[r2SCAN+SOC] (11-20) CuSr2Si surface (R3m), 8.3 Å thin film (remark: doubtful: it includes the strain energy of another functional's geometry): surface energy per unit area = 0.7 J/m2
[PET-OMat-S (machine-learned potential)] (110) ordered RuGe0.25Si0.75 surface (P4/mmm), 8.3 Å thin film: surface energy per unit area = 1.4 J/m2
[PET-OMat-S (machine-learned potential)] (110) AuGeP2 surface (I-42d), 5.9 Å thin film: surface energy per unit area = 0.6 J/m2
[r2SCAN+SOC] Hf2RuZn (P4/mmm), (110) surface, 6.8 Å film: surface energy per unit area = 2.0 J/m2